Calculated properties

formula, space group, case, method, surface energy per unit area [J/m^2]
HfAgCsTe2S, "P2_1/m, monoclinic", (21-1) surface plane, r2SCAN+rVV10, 0.41